Task: estimate the r2SCAN+SOC result for a neutral Sb antisite on the Se site in CuSbSe (space group Pnma) (24-atom cell, from the pure elements) (remark: doubtful: it includes the strain energy of another functional's geometry).
Answer: formation energy 0.9 eV

Task: estimate the HSE06 result for a neutral B vacancy defect (site 3 of 3) in Ta$_{2}$NbMoB$_{4}$ (space group Amm2) (24-atom cell, from the pure elements) (remark: doubtful: it includes the strain energy of another functional's geometry).
Answer: formation energy 2.3 eV

Q: What does OFR2 give for a neutral Br vacancy in Ag2RhBr6 (space group P-31m) (27-atom cell, from the pure elements) (remark: doubtful: it includes the strain energy of another functional's geometry)?
A: The formation energy is 1.5 eV.

Q: What does rev-vdW-DF2 give for a neutral Ti vacancy defect in Sc$_{4}$TiAl$_{3}$ (space group P4/mmm) (32-atom cell, from the pure elements) (remark: doubtful: it includes the strain energy of another functional's geometry)?
A: The formation energy is 0.2 eV.

Task: estimate the LDA result for a neutral Ir-on-Ca antisite in Ca2Ir3ZnGa4 (space group P-4m2) (30-atom cell, from the pure elements) (remark: doubtful: it includes the strain energy of another functional's geometry).
Answer: formation energy 4.1 eV

Task: estimate the HSE06 result for a neutral O self-interstitial in CaTiO$_{3}$ (calcium titanium trioxide) (space group R-3) (40-atom cell, from the pure elements).
Answer: formation energy 1.4 eV

Task: estimate the r2SCAN result for the V_Hg^{×} defect (site 2 of 10) in triclinic Hg10SSeTe8 (space group P1, no. 1) (40-atom simulation cell, with respect to the elemental phases) (remark: doubtful).
Answer: formation energy 1.5 eV

Task: estimate the r2SCAN result for neutral B in an interstitial position in Sc$_{3}$AlO (space group Pm-3m) (40-atom cell, from the pure elements).
Answer: formation energy 0.3 eV

Q: What does LDA give for a neutral Si vacancy defect (site 4 of 4) in ordered Sn$_{0.2}$Si$_{0.8}$ (space group Imma) (50-atom cell, Si-rich) (remark: doubtful: it includes the strain energy of another functional's geometry)?
A: The formation energy is 2.1 eV.

Q: What does PET-OMat-S (machine-learned potential) give for a neutral Zn vacancy defect in Y$_{5}$Zn$_{2}$Bi (space group I4/mcm) (32-atom cell, from the pure elements)?
A: The formation energy is 1.5 eV.

Task: estimate the PBEsol result for a neutral Nb vacancy defect in Ta$_{2}$NbIr (space group P4$_{2}$/mmc) (32-atom cell, from the pure elements).
Answer: formation energy 3.4 eV

Q: What does vdW-DF-cx give for a neutral Si vacancy defect (site 2 of 2) in ordered Sn$_{0.2}$Ge$_{0.6}$Si$_{0.2}$ (space group Cm) (30-atom cell, from the pure elements) (remark: doubtful: it includes the strain energy of another functional's geometry)?
A: The formation energy is 2.0 eV.

Task: estimate the r2SCAN result for a neutral O vacancy defect (site 3 of 4) in MgAl$_{4}$O$_{7}$ (space group C2/c) (48-atom cell, from the pure elements).
Answer: formation energy 6.9 eV

Task: estimate the HSE06 result for neutral B in an interstitial position in Ca$_{6}$InO$_{8}$ (space group Fm-3m) (30-atom cell, from the pure elements) (remark: doubtful: it includes the strain energy of another functional's geometry).
Answer: formation energy -6.2 eV

Task: estimate the r2SCAN result for a neutral Sb-on-P antisite in In5GaP4Sb2 (space group C222) (24-atom cell, from the pure elements).
Answer: formation energy 0.5 eV

Q: What does HSE06 give for a neutral Ga antisite on the In site in InGaAsSb (space group P-4m2) (32-atom cell, from the pure elements) (remark: doubtful: it includes the strain energy of another functional's geometry)?
A: The formation energy is -0.1 eV.

Task: estimate the LDA result for a neutral Sn vacancy (site 2 of 2) in SnSi3C2Ge2 (space group P3m1) (48-atom cell, from the pure elements) (remark: doubtful: it includes the strain energy of another functional's geometry).
Answer: formation energy 0.7 eV

Task: estimate the r2SCAN+SOC result for a neutral Mg self-interstitial in Mg$_{2}$Cd$_{5}$ZnS$_{8}$ (space group Cm) (32-atom cell, from the pure elements) (remark: doubtful: it includes the strain energy of another functional's geometry).
Answer: formation energy 1.6 eV

Q: What does r2SCAN give for a neutral O vacancy defect in Y$_{4}$O (space group Pm-3m) (35-atom cell, Y-rich)?
A: The formation energy is -0.2 eV.

Q: What does r2SCAN+SOC give for neutral B in an interstitial position in Ca$_{2}$IrCuN (space group P4/mmm) (30-atom cell, from the pure elements) (remark: doubtful: it includes the strain energy of another functional's geometry)?
A: The formation energy is 0.7 eV.

Q: What does rVV10 give for a neutral H interstitial in PdTe (space group R-3m) (28-atom cell, Te-rich)?
A: The formation energy is 1.2 eV.

Q: What does BEEF-vdW give for a neutral Ag antisite on the Pt site in CaPt$_{4}$Ag (space group F-43m) (24-atom cell, from the pure elements) (remark: doubtful: it includes the strain energy of another functional's geometry)?
A: The formation energy is 0.9 eV.

Task: estimate the r2SCAN result for a neutral Ir vacancy defect in LaIrIn$_{4}$ (space group Pmma) (24-atom cell, from the pure elements).
Answer: formation energy 1.5 eV

Task: estimate the LDA result for a neutral N vacancy defect (site 7 of 8) in In$_{2}$GaAl$_{5}$N$_{8}$ (space group Cm) (32-atom cell, from the pure elements) (remark: doubtful: it includes the strain energy of another functional's geometry).
Answer: formation energy 4.4 eV

Task: estimate the MACE-MPA-0 (machine-learned potential) result for a neutral Ca vacancy defect in CaNiSb$_{2}$ (space group P4/nmm) (32-atom cell, from the pure elements).
Answer: formation energy 3.0 eV

Task: estimate the PBEsol result for a neutral Mg vacancy defect in BaMgPt$_{2}$Zn (space group I-4m2) (25-atom cell, from the pure elements).
Answer: formation energy 2.0 eV

Task: estimate the r2SCAN result for a neutral Sc vacancy (14-fold site) in Sc6ZnAl5 (space group Cmmm) (36-atom cell, from the pure elements).
Answer: formation energy 1.8 eV

Q: What does LDA give for a neutral Ge vacancy (site 2 of 2) in SnGe2Si5 (space group Pmm2) (32-atom cell, from the pure elements) (remark: doubtful: it includes the strain energy of another functional's geometry)?
A: The formation energy is 2.8 eV.

Q: What does MACE-MPA-0 (machine-learned potential) give for a neutral Ta vacancy in TaNbRu4Co2 (space group P4/mmm) (32-atom cell, from the pure elements)?
A: The formation energy is 3.8 eV.

Q: What does r2SCAN give for a neutral Se vacancy in K2Li2SeTe (space group P4mm) (48-atom cell, from the pure elements)?
A: The formation energy is 4.9 eV.

Q: What does PBEsol give for neutral O in an interstitial position in Ti$_{2}$SbS (space group R3m) (52-atom cell, from the pure elements)?
A: The formation energy is -1.7 eV.

Q: What does r2SCAN give for a neutral P vacancy defect (site 2 of 2) in Ga$_{3}$Al$_{2}$P$_{2}$As$_{3}$ (space group Cm) (30-atom cell, from the pure elements)?
A: The formation energy is 4.0 eV.